interstitial H near the interface of amorphous Al2O3 on β-Ga2O3(-201), 0.0 Å into the β-Ga2O3 from interface 2, bonded to 1 O at charge +1, bonded to 1 Ga at charge -1; TASK (remark: one site in one model; shallow levels aren't counted; its depth differs with its charge); stable charge with the Fermi level at the VBM of β-Ga2O3 1 e; stable charge with the Fermi level at the CBM of β-Ga2O3 -1 e